Calculated properties

Task: estimate the harmonic transition-state theory on optB88-vdW//rev-vdW-DF2 result for the reaction Ru(CH2CHCHCH2)(PhEt)* → Ru(cyclo[C(CHCH3)CHCHCHCHCH])(CH2CHCHCH2)* + H* on Ru(10-11) (PhEt: ethylbenzene) (remark: the same calculation in rev-vdW-DF2 missed its lab check on barriers).
Answer: reactive sticking coefficient at 300 °C (log10) 0.0

Q: What does harmonic transition-state theory on rev-vdW-DF2 give for H2(ads) → 2 H(ads) on the Rh(211) surface with a preadsorbed MeCp coverage of 2.2 nm⁻² (lateral cell area: 1.78 nm²) (remark: this method missed its lab check on clean surfaces' barriers; any barrier to entering the layer is left out; no saddle, as the path falls straight to the products)?
A: The log10 of the probability of reaction per impinging gas molecule at 300 °C, provided the layer does not block it is 0.0.